{"formula": "monoclinic Au5Ni13Li2", "sg": "C2/m", "case": "intermediate pair", "xc": "HSE06", "remark": "doubtful: the run may have ended in a false, metastable or unconverged electronic or spin state", "N(E) within ~0.4 eV of EF [states/eV per atom]": 0.251, "spin polarization near the Fermi level [%]": -15.69, "net μ_spin per cell [μ_B]": 11.67, "maximum local spin moment [μ_B]": 1.024}
{"formula": "Pd2Au5Zn", "sg": "Pbam", "case": "Li substituting for Au (site 2 of 3), 10% Li", "xc": "r²SCAN", "N(E) within ~0.4 eV of EF [states/eV per atom]": 0.243}
{"formula": "thortveitite-type calcium pyroarsenate (110) surface", "case": "11.1 Å thick film", "xc": "PBEsol", "remark": "doubtful: the cells may differ in a second way, such as a distortion that only some of them made, so their differences needn't come from the stated change", "valence band maximum below the vacuum level [eV]": 6.64}
{"formula": "monoclinic LaNa2SbTe4", "sg": "P2/m", "case": "I incorporated on the Te sublattice (ITe) (next to 1 La, 3 Na and 2 Sb), on 1 of 16 sublattice sites", "xc": "r²SCAN", "unit-cell edge length a [Å]": 7.863, "unit-cell parameter b [Å]": 4.633, "unit-cell edge length c [Å]": 7.896, "mean distance between the dopant and its 6 nearest neighbours [Å]": 3.380, "relative variation of the volume per atom [%]": 1.629}
{"formula": "cubic Mn4CrW", "sg": "F-43m", "case": "neutral antisite Mn on the W sublattice (MnW), 24-atom simulation cell", "xc": "TM", "remark": "doubtful", "net μ_spin per cell [μ_B]": 0.532}
{"formula": "tetragonal Ni4Ti (110) surface", "sg": "I4/m", "case": "4.0 Å thick film", "xc": "r²SCAN", "surface energy [J m-2]": 2.77}
{"formula": "rhombohedral AlGa4As4Sb", "sg": "R3m", "xc": "PBEsol", "Hill-averaged shear modulus GH [GPa]": 37.60, "Hill Young's modulus EH [GPa]": 94.54, "stiffness matrix element C11 [GPa]": 120.2, "stiffness matrix element C12 [GPa]": 41.57, "stiffness matrix element C13 [GPa]": 32.19, "stiffness matrix element C33 [GPa]": 131.4}
{"formula": "monoclinic KAsF6 (potassium hexafluoroarsenate)", "sg": "C2/m", "xc": "r²SCAN", "formation energy per atom [eV/atom]": -2.63}
{"formula": "Ga6FeY2", "case": "film, in (111) orientation,, slab thickness of about 15 Å, indexed in the ordered cell, Ga atoms nearest the surface replaced with Al", "xc": "HSE06", "computed band gap Eg [eV]": 0.00}
{"formula": "tetragonal VO (vanadium monoxide)", "sg": "P4/nmm", "case": "(100) face, 12.6 Å thick film", "xc": "WC", "computed band gap Eg [eV]": 0.00}
{"formula": "rhombohedral PuSrO4 (11-20) surface", "sg": "R-3m", "case": "3.9 Å thick film", "xc": "r²SCAN", "remark": "doubtful: it includes the strain energy of another functional's geometry", "surface energy [J m-2]": 0.55}
{"formula": "Rh2NiSn", "sg": "Fm-3m", "case": "(110) surface, 6.5 Å film", "xc": "PBEsol", "nearest-neighbor distance averaged over all atoms [Å]": 2.581, "z_max − z_min of the slab's atomic positions [Å]": 4.737, "closest atom–atom distance [Å]": 2.547}
{"formula": "monoclinic NbTaCd2O7", "sg": "Cm", "xc": "PBEsol", "volume [Å³/atom]": 15.4}
{"formula": "V3Cr5", "sg": "P4/mmm", "case": "(110) surface, 8.1 Å film", "xc": "HSE06", "remark": "doubtful: it includes the strain energy of another functional's geometry", "surface energy [J m-2]": 3.46}
{"formula": "tetragonal CuAgSr", "sg": "I-4m2", "xc": "PBEsol", "N(E) within ~0.4 eV of EF [states/eV per atom]": 0.410}
{"formula": "rhombohedral CrIn2ScO6", "sg": "R3", "xc": "HLE16", "maximum local spin moment [μ_B]": 3.258}
{"formula": "monoclinic Sn3S4Se2", "sg": "C2/m", "xc": "GLLB-SC", "remark": "doubtful", "CBM effective mass [m0]": 0.43}
{"formula": "monoclinic ordered CdSe0.25Te0.75", "sg": "Pc", "case": "As incorporated on the Te sublattice (AsTe) (site 2 of 3), on 1 of 12 sublattice sites", "xc": "r²SCAN", "energy of substitution [eV]": 1.57}
{"formula": "MoZnF6", "case": "Fe incorporated on the Mo sublattice (FeMo) in a sheet, on 1 of 4 sublattice sites", "xc": "PBEsol", "net μ_spin per cell [μ_B]": 10, "maximum local spin moment [μ_B]": 4.044}
{"formula": "PrCo2B2", "sg": "I4/mmm", "case": "(101) surface, 9.9 Å film", "xc": "PBEsol+SOC", "total magnetic moment per atom [μB/atom]": 0.42}
{"formula": "Ag5Cu4", "sg": "I4/mmm", "case": "Ni substituting for Cu (8-fold site), 12.5% Ni", "xc": "mBEEF", "N(E) within ~0.4 eV of EF [states/eV per atom]": 0.324}
{"formula": "orthorhombic zinc silicon nitride", "xc": "RS-DDH", "computed largest energy gap near the Fermi level [eV]": 5.235, "computed highest occupied to lowest unoccupied eigenvalue gap [eV]": 5.235}
{"formula": "Ag2Au2AsF", "sg": "Fdd2", "xc": "PBEsol", "volume [Å³/atom]": 17.9}
{"formula": "tetragonal SnGaAg2Sr", "sg": "I4mm", "case": "In incorporated on the Ag sublattice (InAg), on 1 of 10 sublattice sites", "xc": "r²SCAN", "N(E) within ~0.4 eV of EF [states/eV per atom]": 0.381}